Computed values

When polar orthorhombic (Pca21) HfO2 with La on 3.12% of the cation sites and V on 3.12% of the cation sites (stress-free, one quasi-random Hf30LaVO64 cell) is calculated with HSE06 (remark: not checked against measurements), the calculated energy gap (counting any defect levels) is 3.4 eV.